DFT results

When interfacial C in the Mo(110)/Si3N4(0001) coincidence interface (beta polymorph of Si3N4) (area per solute 1.05 nm², supercell with 15:2 surface cells, rotation angle 19.5°, in-plane strains in Si3N4 of 3.6% and 1.5%) is calculated with RPBE (remark: not checked against measurements; an idealized interface, with no sites tried inside the Si3N4), the energy change on moving the solute from an interstitial site in bulk Mo to the most stable segregation site is -1.52 eV.